Computed values

In8Al4P6SbAs5 [Cm] was studied in DFT-r2SCAN, where its hole effective mass (harmonic mean over directions) equals 0.212 m_0 and its alloy formation enthalpy from the P3m1 parent compounds In4Al2P3As3 and In4Al2P3Sb3 equals 5.525 meV per atom.
V2MoWO10 [P-4] was studied in DFT-r2SCAN (remark: doubtful), where its hole effective mass (harmonic mean over directions) equals 2.141 m_0, its maximum local spin moment equals 0.937 μ_B and its optical transition energy (median) equals 5.801 eV.
Within GAM, ScTiTaO6 [P42nm] is found to have a hole effective mass (harmonic mean over directions) of 2.344 m_0.
Within r2SCAN+rVV10, BaLaNO [R3m] is found to have a hole effective mass (harmonic mean over directions) of 1.107 m_0.
Within DFT (LDA), Cu4Mg2SiGeSe7S [Pm] is found to have a hole effective mass (harmonic mean over directions) of 0.278 m_0.
Within DFT-PBEsol, GaAl3BAs5 [Imm2] is found to have a hole effective mass (harmonic mean over directions) of 0.206 m_0, a modulus of rigidity (Hill average) of 45.43 GPa, a Hill-averaged Young's modulus of 114.5 GPa, a Voigt-Reuss-Hill Poisson ratio ν_VRH of 0.260 and an empirically estimated Vickers hardness of 6.860 GPa.
Within DFT-r2SCAN, Cd3ZnS3Te [R3m] is found to have a hole effective mass (harmonic mean over directions) of 0.330 m_0.
Within r2SCAN+rVV10, Rb2TeBr4I2 [I4/m] is found to have a hole effective mass (harmonic mean over directions) of 1.087 m_0.